DFT results

According to optB88-vdW//r²SCAN+rVV10, the reaction BuSH → SBu* + H* (by S-H scission; BuSH = butanethiol) on bare Cu(111) (0.88 nm² cell) (remark: not checked against measurements) has a reaction energy (from the separated reactants to the adsorbed products, with the surface annealed) of -1.44 eV.
At the r²SCAN+rVV10//rev-vdW-DF2 level, the elementary step CH3N(C)CH2C* + O* → CH3N(C)CHC* + OH* on Ni(111) (remark: not checked against measurements) shows a reaction energy (each species adsorbed separately) of -0.03 eV.
According to HSE06, the Sn_Si–F_i center in α-quartz O2Si [P3221] (charge 0, spin 1/2, about C1 symmetry, nucleus: O with 1 Si at 1.68 Å and 1 Sn at 2.07 Å, with the most spin) (remark: HSE06, which gave the structure, may spread the hole too far) has an isotropic ¹⁷O hyperfine coupling a of -48.9 MHz, an axial ¹⁷O hyperfine coupling b (A∥ = a + 2b) of -115 MHz, a quadrupole coupling eQVzz/h of ¹⁷O of -10.4 MHz, a field-gradient asymmetry η of 0.72, a net spin on the atom (in its Voronoi cell) of 0.713 electrons and a net s spin on the atom (in its PAW sphere) of 0.011 electrons.
At the r²SCAN+rVV10//rev-vdW-DF2 level, the reaction tmeda* → CH3N(CH3)CH2CHN(CH3)CH3* + H* on Al/Ni-terminated NiAl(110) (tmeda: tetramethylethylenediamine) (remark: the same calculation in rev-vdW-DF2 missed its lab check) shows an activation barrier from the adsorbed reactant of 1.14 eV and an energy of the transition state relative to the gas-phase reactant of -0.43 eV.
At the optB88-vdW//r²SCAN+rVV10 level, the reaction O-H* + HfCl4 → O-HfCl3* + HCl at a full inhibitor layer of aniline (bound by aniline + OH* → C6H6N* + H2O; 4.2 per nm²) on amorphous HfO2 with 6.7 OH per nm² (1.19 nm² cell) (remark: not checked against measurements; one patch of a glass that a learned potential made) shows a transition-state energy (relative to the separated reactants) of 0.60 eV, an activation barrier (from the adsorbed state) of 1.24 eV, a shift of the transition-state energy by the inhibitor (inhibited less uninhibited surface, each at its best site) of 2.09 eV, a reaction energy (from the separated reactants to the adsorbed products) of -0.68 eV and a reaction energy (from the separated reactants to the separated products) of -0.37 eV.
According to r²SCAN+rVV10, dichlorobis(cyclopentadienyl)hafnium adsorbed on hydroxylated monoclinic ZrO2(-111) facet bearing 4.5 bridging OH groups per square nanometer (1.33 nm² supercell) (remark: includes a rearrangement of the surface) has a shortest distance from the molecule's Hf to the surface's O of 2.11 Å, a shortest distance from the molecule's Cl to the surface's Zr of 2.67 Å, a shortest distance from the molecule's Cl to the surface's H of 2.19 Å, an elongation of the molecule's most stretched Hf-Cl bond on adsorption of 13 % and a net Bader charge of the adsorbed molecule of -0.02 e.
According to ωB97M-V without VV10//ωB97X-D3(BJ), gaseous Co(acac) (name: (acetylacetonato)cobalt) has a dipole moment of 0.77 D.
At the HSE06 on r²SCAN geometries level, an O atom (bonded to 2 In, 1 Ga and 1 Zn at 1.87 to 2.36 Å) in InGaZnO4 in a low-density amorphous state at 5.24 g/cm³ (pristine, quenched model 4) (remark: such values missed their lab check; a learned potential made the glass) shows a quadrupole coupling C_Q of ¹⁷O of 3.03 MHz.